Task: estimate the PET-OMat-S (machine-learned potential) result for Se_Cl in cesium sodium iron chloride [I4/mmm] (on 1 of 18 sublattice sites).
Answer: substitution energy 2.5 eV

Task: estimate the MACE-MPA-0 (machine-learned potential) result for Ag substituting for In in LaZnIn [P63mc] (1 in 8).
Answer: substitution energy 0.5 eV

Task: estimate the PET-MAD-S 1.6 (machine-learned potential) result for Zn_Ga in Pt4GaSn [P4/mmm] (on 1 of 4 sublattice sites).
Answer: substitution energy 0.9 eV

Task: estimate the vdW-DF3-opt1 result for In substituting for Sn (site 5 of 6) in Sn3Ge3Si [Cm] (1 in 18) (remark: doubtful: it includes the strain energy of another functional's geometry).
Answer: substitution energy 0.1 eV

Q: What does PBEsol give for La_Nb in δ′-niobium nitride [P63/mmc] (on 1 of 18 sublattice sites)?
A: The substitution energy is 2.1 eV.

Q: What does r2SCAN give for Lu substituting for Mg (2-fold site) in MgB7 [C2/m] (1 in 8)?
A: The substitution energy is -1.1 eV.

Q: What does r2SCAN give for Ge_Ag in silver (on 1 of 27 sublattice sites) (remark: doubtful)?
A: The substitution energy is 0.4 eV.

Q: What does N12 give for Co_Ni in IrNi3Si4 [R3] (on 1 of 12 sublattice sites) (remark: doubtful: it includes the strain energy of another functional's geometry)?
A: The substitution energy is -0.5 eV.